Computed values

r2SCAN+rVV10 run on HgMoTe [Fmmm] finished: magnetic moment = 0.00 Bohr magnetons per atom
r2SCAN+rVV10 run on Np₂CsSe₆ [C2/m] finished: magnetic moment = 0.78 Bohr magnetons per atom
r2SCAN+U+rVV10 run on W2Br3Cl3 [Amm2] finished: magnetic moment = 0.00 Bohr magnetons per atom
hybrid DFT (HSE06) run on CdPbOCl₂ [C2/m] finished: magnetic moment = 0.00 Bohr magnetons per atom
r2SCAN+rVV10 run on delafossite RhAgO₂ finished: magnetic moment = 0.00 Bohr magnetons per atom
r2SCAN+U run on Co₄Li₇O₁₂ [C2] (remark: the magnetic order is undecided) finished: magnetic moment = 0.13 Bohr magnetons per atom
DFT (r2SCAN) run on C36 Zn₂Ta [P6₃/mmc] finished: magnetic moment = 0.00 Bohr magnetons per atom
DFT (r2SCAN) run on Ca₂SiP₄ [I4̄2d] finished: magnetic moment = 0.00 Bohr magnetons per atom
DFT (r2SCAN) run on PdCoMn₂N [P4/mmm] finished: magnetic moment = 1.90 Bohr magnetons per atom
DFT (PBE) run on BeLi₃RbO₃ [Cmcm] finished: magnetic moment = 0.00 Bohr magnetons per atom
r2SCAN+rVV10 run on Al₂CsF₇ [Pmma] finished: magnetic moment = 0.00 Bohr magnetons per atom
DFT (r2SCAN) run on MoW₅C₆ [P6̄2m] finished: magnetic moment = 0.00 Bohr magnetons per atom
DFT (r2SCAN) run on LiZr₂(PO₄)₃ (LZP) [R3̄c] finished: magnetic moment = 0.00 Bohr magnetons per atom
DFT (r2SCAN) run on CuMgP [Pnma] finished: magnetic moment = 0.00 Bohr magnetons per atom
DFT (r2SCAN) run on KBiHfS4 [Pmma] finished: magnetic moment = 0.00 Bohr magnetons per atom
DFT (PBE) run on Pt₃MnSi [P4/nmm] finished: magnetic moment = 0.00 Bohr magnetons per atom
r2SCAN+U run on 3R-silver chromium dioxide finished: magnetic moment = 0.00 Bohr magnetons per atom
DFT (r2SCAN) run on KTaCl6 [P312] finished: magnetic moment = 0.00 Bohr magnetons per atom
DFT (r2SCAN) run on CoMn₃N [Pm3̄m] finished: magnetic moment = 2.46 Bohr magnetons per atom
DFT (r2SCAN) run on Cu₂CaSi₂ [I4/mmm] finished: magnetic moment = 0.00 Bohr magnetons per atom
DFT (r2SCAN) run on Mn₂ScP₂ [I4/mmm] finished: magnetic moment = 0.90 Bohr magnetons per atom
DFT (r2SCAN) run on BaGe₂ (barium digermanide) [Cmmm] finished: magnetic moment = 0.00 Bohr magnetons per atom
r2SCAN+rVV10 run on cubic antiperovskite Ba3SbN [Pm-3m] finished: magnetic moment = 0.00 Bohr magnetons per atom
rev-vdW-DF2 run on demicheleite-(I) (bismuth thioiodide) finished: magnetic moment = 0.00 Bohr magnetons per atom